Simulation summary

When trigonal Ta<sub>3</sub>V<sub>2</sub>CN<sub>4</sub> [P3m1, #156] is calculated with SG4, the density of states within about 0.2 eV of the Fermi level is 0.357 states/eV per atom. When Zr2In2C [R-3m] is calculated with HSEsol, the density of states within about 0.2 eV of the Fermi level is 0.345 states/eV per atom. When tetragonal Mg<sub>4</sub>Pd<sub>3</sub>In [P4/mmm, #123] is calculated with WC, the density of states within about 0.2 eV of the Fermi level is 0.337 states/eV per atom. We ran HSEsol on tetragonal La<sub>2</sub>Sc<sub>2</sub>In<sub>2</sub>O [I4/mmm, #139] (remark: doubtful: the average over energy may be far from the value at the Fermi level itself, and can even change the other way) and found that its density of states within about 0.2 eV of the Fermi level is 0.239 states/eV per atom.